Within RPBE on r²SCAN geometries, Sb on Os's site in Os (space group P63/mmc) (remark: not checked against measurements) is found to have a dissolution energy of Sb, referenced to bulk Sb of 2.41 eV.
Within PBEsol on r²SCAN geometries, an Os(N) center in AlTi2N (space group P63/mmc) (remark: not checked against measurements) is found to have a solution energy of Os relative to bulk Os and N2 of 8.93 eV.
Within DFT-r2SCAN, an In(N) center in tantalum mononitride (space group P-6m2) (remark: not checked against measurements; may not be converged with the cell's size) is found to have a solution energy of In relative to bulk In and N2 of 13.85 eV.
A F(i) center in tungsten silicide (space group I4/mmm) (lowest-energy site, F referenced to HF with H2 as by-product) was studied in r²SCAN+rVV10 on rescaled r²SCAN geometries (remark: not checked against measurements), where its dissolution energy neglecting zero-point vibrations equals 5.63 eV and its solution energy including r2SCAN zero-point energy equals 5.59 eV.